Simulation summary

At the derived from HSE06, and from the study of doping limits (r²SCAN+rVV10, against HSE06's band edges) level, ZnTe (F-43m) shows an energy difference between the n-type and p-type doping limits of 2.42 eV.
According to r2SCAN, the (10-1) surface of Hf7TaO16 (P1) has a surface energy γ of 1.43 J/m².
According to r2SCAN, a neutral nitrogen vacancy (V_{N}) in NPbZr2 (P6_3/mmc) (N-rich) has a defect formation enthalpy ΔHf of 3.79 eV.
According to r2SCAN, RuTe4Zr4 (I4/m) has a formation enthalpy of -0.87 eV atom⁻¹.
According to r2SCAN, AgNSc3(103) (I4/mcm) has a work function Φ of 3.05 eV.
At the RPBE level, CuSnTi(11-20) (P6_3mc) shows a DFT (RPBE) adsorption energy for Cl* of -2.00 eV, a DFT-RPBE OH adsorption energy of -1.49 eV and a RPBE ΔΔE_ads (Cl − OH) of -0.51 eV.
According to r2SCAN, ScSnTi(001) (I4/mmm) has a work function Φ of 3.19 eV.
According to r2SCAN, GaGeV6 (Pm-3) has a ρ of 6.86 g/cc, a ΔE vs. competing phases of 25 meV atom⁻¹, a cohesion energy of 4.65 eV atom⁻¹ and a density of states at the Fermi energy of 1.18 per eV per atom.